Calculated properties

r²SCAN predicts that cubic perovskite NdAlO3 in Pm-3m has a heat of formation of -3.56 eV atom⁻¹. When NdAlO3 (perovskite, R-3c) is measured, the formation enthalpy is -1794.1 kJ/mol (298 K). r²SCAN predicts that NiAuSe2 in P63/mmc has a heat of formation of -0.24 eV atom⁻¹. r²SCAN+rVV10 gives BaIn2As2 in R-3m a heat of formation of -0.80 eV atom⁻¹. r²SCAN+rVV10 predicts that CsRb3O2 in Pn-3m has a heat of formation of -1.12 eV atom⁻¹. r²SCAN predicts that LiHoAuAl in F-43m has a heat of formation of -0.69 eV atom⁻¹. r²SCAN predicts that MgNbPd6 in P4/mmm has a heat of formation of -0.52 eV atom⁻¹. r²SCAN predicts that W2Ir2PtB5 in Imm2 has a heat of formation of -0.35 eV atom⁻¹. r²SCAN predicts that Y2Fe2Al in P4/mbm has a heat of formation of -0.07 eV atom⁻¹. r²SCAN+rVV10 predicts that Na2BaSrBr6 in R3 has a heat of formation of -2.15 eV atom⁻¹. r²SCAN gives MgRh6B5 in C2/m a heat of formation of -0.41 eV atom⁻¹. r²SCAN predicts that ErTiSi in P4/nmm has a heat of formation of -0.75 eV atom⁻¹. r²SCAN predicts that LaAuZn in P-6m2 has a heat of formation of -0.72 eV atom⁻¹. r²SCAN+rVV10 predicts that NaCaSmBr6 in P-31c has a heat of formation of -2.11 eV atom⁻¹. r²SCAN+rVV10 gives C16H28Cl2N4NiO8 in P-1 a heat of formation of -0.16 eV atom⁻¹. r²SCAN gives La5AgSi3 in P-62m a heat of formation of -0.56 eV atom⁻¹. r²SCAN+rVV10 predicts that C19H15N3O3 in P-1 has a heat of formation of -0.05 eV atom⁻¹. r²SCAN+rVV10 predicts that RbSrBrCl2 in P4/mbm has a heat of formation of -2.51 eV atom⁻¹. r²SCAN+rVV10 predicts that Sr3P in Pnma has a heat of formation of -0.73 eV atom⁻¹. r²SCAN predicts that BaPd2SbAs in I4/mmm has a heat of formation of -0.86 eV atom⁻¹. r²SCAN+U gives SrCo(SeO4)2 in R-3 a heat of formation of -1.44 eV atom⁻¹. r²SCAN predicts that Ti4NbSiSb2 in I4/mcm has a heat of formation of -0.64 eV atom⁻¹. r²SCAN predicts that VNi9Cu2 in P4/mmm has a heat of formation of -0.04 eV atom⁻¹. r²SCAN gives LaRe2Si2 in Imma a heat of formation of -0.59 eV atom⁻¹. r²SCAN predicts that Ti4GaSnN2 in P-6m2 has a heat of formation of -1.23 eV atom⁻¹.